cubic KCl (100) on cubic PbSe (100), fit 2 was studied in r2SCAN+rVV10, where its work of separation equals 0.255 J m⁻², its minimum interfacial distance equals 3.21 Å and its interface dipole barrier equals -0.321 eV.

cubic InAs (110) on zinc-blende ZnTe (110) was studied in r2SCAN+rVV10, where its work of separation equals 1.11 J m⁻², its minimum interfacial distance equals 2.42 Å and its interface dipole barrier equals -0.0772 eV.

Within r2SCAN+rVV10, cubic TiW (100) [bcc (100)] on orthorhombic TiSi (210) is found to have a work of separation of 3.42 J m⁻², a minimum interfacial distance of 2.39 Å and a work function difference (TiW minus TiSi) of -0.519 eV.

Within r2SCAN+rVV10, orthorhombic SrBi₂Ta₂O₉ (110) on hexagonal Al₅C₃N (0001) is found to have a work of separation of 0.999 J m⁻², a minimum interfacial distance of 1.77 Å and an interface dipole barrier of -0.0605 eV.

Within r2SCAN+rVV10, TiSi₂ (001) [Fddd] on fcc Cu (100), fit 3 is found to have a work of separation of 3.07 J m⁻², a minimum interfacial distance of 2.30 Å and a work function difference (TiSi₂ minus Cu) of -0.819 eV.

Within r2SCAN+rVV10, Pm-3m HoTl(110) on I4/mmm HfH2(101) is found to have a work of separation of 1.90 J m⁻², a minimum interfacial distance of 2.16 Å and a work function difference (HoTl minus HfH₂) of 0.0936 eV.

R-3m Bi2Te3(0001) on Cm ScAl3N4(010) [wurtzite (11-20)] was studied in r2SCAN+rVV10, where its work of separation equals 0.448 J m⁻², its minimum interfacial distance equals 2.94 Å and its interface dipole barrier equals 0.0298 eV.

triclinic HfZrO₄ (001) [baddeleyite (001)] on HfO₂ (001) [Pbca], fit 3 was studied in r2SCAN+rVV10, where its work of separation equals 3.58 J m⁻², its minimum interfacial distance equals 2.08 Å and its interface dipole barrier equals -0.598 eV.